Simulation summary

Within HSE06 at r2SCAN's lattice, O replacing F in fluorite CaF₂ (Td configuration in charge state -1) is found to have a mean O–Ca distance (defect O to 4 Ca neighbours) of 2.210 Å.